Computed values

Calculations on chalcopyrite silver gallium ditelluride (under biaxial strain of +1.5% in the (001) plane, other dimensions fixed) with MS-PBEl yield a theoretical band gap of 0.36 eV. Measurements on unstrained AgGaTe2 (chalcopyrite, I-42d) find a band gap of 1.32 eV (direct).
Calculations on ordered Rb2K0.5Na0.5Bi [P-6m2, No. 187] with r2SCAN+D4 (remark: doubtful: it includes the strain energy of another functional's geometry) yield an energy of formation of -0.46 eV per atom.